HSE06 predicts that a substitutional As impurity at the Si site complexed with a Si monovacancy (AsSi–VSi) in 4H-SiC (P6_3mc) (hk configuration on the Si sublattice, M = 3 μB (q = 0) and 2 μB (q = -1), metastable geometry in the -1 charge state) (remark: the same atoms are lower as another defect; the spin is unsure; such barriers missed their lab check, and real ones can be far lower) has a classical capture barrier from the configuration-coordinate curves (electron capture at charge 0) of 1.49 eV, a Marcus capture barrier (electron capture at charge 0) of 0.76 eV, a classical capture barrier from the configuration-coordinate curves (hole capture at charge -1) of 2.21 eV and a Marcus capture barrier (hole capture at charge -1) of 2.20 eV.